Computed values

We ran HSE06 on LiCaPaF8 [I-4] and found that its calculated band gap is 6.50 eV.
We ran HSE06 on BaCa2Ti2O7 [I4/mmm] and found that its calculated band gap is 3.25 eV.
When ordered InAs0.25P0.75 [Amm2] is calculated with DD-RSH-CAM with spin-orbit coupling, the calculated band gap is 1.08 eV.
We ran r2SCAN on Mn3Fe13 [Amm2] and found that its calculated band gap is 0.00 eV.